DFT results

| formula | space group | case | expt. | method | theoretical band-gap energy [eV] |
|---|---|---|---|---|---|
| Li2SrGeSe4 | I-42m | at a pressure of 1 GPa | - | hybrid DFT (HSE06) | 2.24 |
| Ta2WSiC4 | P3m1 | +0.75% biaxial strain in the (0001) plane | - | MS-PBEl | 0.00 |
| AcLaTl2Te3Se | P1 | - | - | B3LYP | 2.38 |
| Ga2AlAs3 | Cmc21 | -1% uniaxial strain along [100] | - | DFT (r2SCAN) | 1.35 |
| Mn3Al4 | I4/mmm | - | - | DFT-PBEsol | 0.00 |
| Y4Au4SiGe3 | Cm | (010) biaxial strain, ε = -2.4% | - | HISS | 0.00 |
| MgCrIn4Se8 | R3m | - | - | HSE12s | 0.00 |
| Rb3AsS4 | I-43m | - | - | hybrid DFT (HSE06) | 3.42 |
| CO2 | Pa-3 | - | - | hybrid DFT (HSE06) | 8.73 |
| LiZrIrSi | F-43m | on the lattice of LiTiIrSi | - | hybrid DFT (HSE06) | 2.06 |
| Bi3S3O2 | I4/mmm | at a pressure of 2 GPa | - | evGW@r²SCAN | 0.72 |
| Ti2W10Al3Cu | Fmm2 | +3% biaxial strain in the (001) plane | - | HISS | 0.00 |
| Mo2IrPt5 | Amm2 | (001) biaxial strain, ε = -2% | - | DFT (LDA) | 0.00 |
| Co6Al5Ga3 | Pm | Pm atomic arrangement with 42% mixed pairs | - | hybrid DFT (HSE06) | 0.00 |
| Ga2Al3BAs6 | Cm | +2.4% biaxial strain in the (010) plane, other dimensions held | - | hybrid DFT (HSE06) | 1.19 |
| C4H4N8 | P21/c | at a pressure of 0.5 GPa | - | DD-RSH-CAM | 5.05 |
| beta-cristobalite SiO2 | I-42d | (100) biaxial strain, ε = -1.2% | unstrained SiO2 (amorphous, fused silica): band gap = 8.9 eV | hybrid DFT (HSE06) | 7.71 |
| Cd3Zn5S4Se4 | P3m1 | at a pressure of 6 GPa | - | DD-PBE0 | 2.04 |
| Co3CuSe4S4 | C2/m | - | - | hybrid DFT (HSE06) | 0.00 |
| C5H4N2O3S2 | P-1 | - | - | rVV10 | 2.04 |
| AgCuHgSnTe4 | I-4 | ε_[100] = -1.5%, uniaxial | - | hybrid DFT (HSE06) | 0.24 |
| C10H8I2N2Pt | C2/c | at a pressure of 2 GPa | - | r²SCAN+D3(BJ) | 1.67 |
| SrCaSSe | R3m | - | - | hybrid DFT (HSE06) | 3.15 |
| Na2ZnBr2I2 | P1 | - | - | MVS | 4.74 |
| ε-Cu3Sn | Pmmn | ε_[010] = +2.4%, uniaxial | unstrained Cu3Sn (phase not stated): band gap = 0 eV (a metal, no gap) | OFR2 | 0.00 |
| C4H4I2CdN2 | C2/c | - | - | DFT (LDA) | 1.62 |
| Cd2SeTe | P-4m2 | +3% uniaxial strain along [100] | - | hybrid DFT (HSE06) | 0.99 |
| FePt2Co | Pmmm | - | - | PBEsol+SOC | 0.00 |
| BN | F-43m | - | band gap = 6.4 eV (zincblende, 300 K, indirect) | hybrid DFT (HSE06) | 5.82 |
| Na6Si2O7 | P2/c | (001) biaxial strain, ε = +2% | - | evGW0@PBEsol | 6.35 |
| HfCoNiSi3 | R3m | +1.5% biaxial strain in (0001), no Poisson relaxation | - | SCAN | 0.00 |
| In3Al3As4P2 | Cm | at a pressure of 2 GPa | - | evGW@r²SCAN | 1.98 |